DFT results

formula	case	theory	remark	vacuum level difference between the polar faces (positive minus negative) [eV]
a free-standing (001) film of 6 cation layers cut from polar orthorhombic (Pca21) ZrO2	polar axis c, with 4 H2O taken up on each face and 1 × (H⁺ taken off on the positive face and H⁺ added on the negative face) per 27 Å² cell	HSE06 on r2SCAN+rVV10 geometries	not checked against measurements; some molecules are loosely bound and turn easily; sensitive to the arrangement of H	-0.11